Simulation summary

HfSi in Pnma (on the lattice of TiSi) was studied in DFT-LDA, where its DOS within ~0.2 eV of E<sub>F</sub> equals 0.195 states/eV per atom.

Within HSE, ReNiPdSe<sub>6</sub> (rhenium nickel palladium selenide) in P312 (remark: doubtful: it includes the strain energy of another functional's geometry) is found to have a ΔE<sub>f</sub> of -0.14 eV atom⁻¹.

Within GGA-PBEsol, Nb<sub>4</sub>AuC<sub>2</sub>S in P-6m2 is found to have a bulk modulus of 217 GPa.

Within HSE, Zr<sub>2</sub>Co<sub>2</sub>NiPd intermetallic in C2/m is found to have a volume per atom of 14.4 Å3/atom.

InGa<sub>2</sub>BSb<sub>4</sub> in R3m was studied in DFT-LDA, where its DOS within ~0.2 eV of E<sub>F</sub> equals 0.083 states/eV per atom.

Within r²SCAN, MgZn<sub>5</sub>S<sub>3</sub>Se<sub>3</sub> in P3m1 is found to have a calculated band-gap energy of 2.24 eV.

Within PET-OMAD-S (machine-learned potential), Mg<sub>3</sub>Hf<sub>3</sub>Ir<sub>3</sub>InGa<sub>2</sub> in Imm2 is found to have a v<sub>t</sub> (polycrystal) of 1.821 km/s and an elastic-constant Debye temperature T<sub>D</sub> of 239.7 K.

Within HSE, InTaO<sub>4</sub> (indium tantalum oxide) in C2/m is found to have a ΔE<sub>f</sub> of -2.42 eV atom⁻¹.

Within r2SCAN+D3(BJ), NaAlTe2 in R-3m is found to have a calculated band-gap energy of 0.67 eV.

Within PET-OMat-S (machine-learned potential), ordered BeSiAs<sub>1.5</sub>P<sub>0.5</sub> in C2 is found to have a shear modulus (VRH average) of 58.29 GPa, a Hill-averaged Young's modulus of 140.6 GPa, a highest Γ-point phonon frequency of the simulation cell of 566.0 cm^-1, a mixing energy relative to BeSiP<sub>2</sub> and BeSiAs<sub>2</sub> in the I-42d structure of 4.605 meV per atom, an isotropic Poisson ratio (VRH) of 0.206 and a longitudinal sound speed in the polycrystalline material of 6.554 km/s.

Within HSE, Ga<sub>5</sub>NP<sub>4</sub> in I-4 (with the lattice vectors of Al<sub>5</sub>NP<sub>4</sub>) is found to have a calculated smallest valence-to-conduction band gap at the same k-point of 2.413 eV.

Within DFT-LDA, AgIn<sub>3</sub>P<sub>2</sub>Te<sub>2</sub> in P-4m2 is found to have a ΔE<sub>f</sub> of -0.19 eV atom⁻¹.

Within GGA-PBEsol, Be4Te3Se in Amm2 (+3% biaxial strain in the (010) plane, other dimensions held) is found to have a calculated smallest valence-to-conduction band gap at the same k-point of 1.746 eV.

NbNi in P4/mmm was studied in MS2, where its volume per atom equals 13.8 Å3/atom.

Within DD-r2SCANH, MgHfIrAl intermetallic in F-43m is found to have a calculated band-gap energy of 1.49 eV.

ordered Sc<sub>0.75</sub>In<sub>0.25</sub>N in I4/mmm (at p = 3 GPa) was studied in GGA-PBEsol, where its calculated smallest valence-to-conduction band gap at the same k-point equals 0.590 eV.